Simulation summary

Task: estimate the r2SCAN+U result for triclinic Co2Sr3O7 (P-1).
Answer: theoretical density 3.91 g/cm^3

Q: What does G0W0 with the Bethe-Salpeter equation (from r2SCAN) give for NaCl-type SrSe?
A: The lowest zero-momentum exciton energy EX (G0W0/BSE) is 4.36 eV and the calculated excitonic binding energy entering the optical bandgap is 0.28 eV.

Task: estimate the r2SCAN+rVV10 result for tetragonal Bi2LuLiK2 (P-4m2).
Answer: net magnetization 0.00 Bohr magnetons per atom

Q: What does r2SCAN+U give for cubic InCeCs2I6 (Fm-3m)?
A: The calculated energy band gap is 1.71 eV.